Simulation summary

ordered AgIn$_{0.5}$Ga$_{0.5}$S$_{2}$ in No. 121 was studied in r2SCAN, where its volume equals 22.9 Å³/atom.
Within PBEsol, cesium rubidium osmium oxide (CsRbOsO$_{4}$) in No. 5 is found to have a volume of 26.2 Å³/atom.
the Ru-Fe-Al compound Ru$_{2}$FeAl in No. 225 was studied in MACE-MPA-0 (machine-learned potential) (remark: not the ground state), where its volume equals 13.4 Å³/atom.
Within PBEsol, In$_{5}$AlAs$_{4}$Sb$_{2}$ in No. 156 is found to have a volume of 29.3 Å³/atom.
Within r2SCAN, the Pt-Pd-Cu compound PtPd$_{2}$Cu$_{9}$ in No. 123 is found to have a volume of 12.5 Å³/atom.
Within r2SCAN, the Ru-Co-Ag compound RuCo$_{3}$Ag in No. 160 is found to have a volume of 12.9 Å³/atom.
the Rh-In-Cu compound RhInCu$_{2}$ in No. 25 was studied in r2SCAN, where its volume equals 14.4 Å³/atom.
Within PBEsol, LiFeHfTiO$_{6}$ in No. 146 is found to have a volume of 10.6 Å³/atom.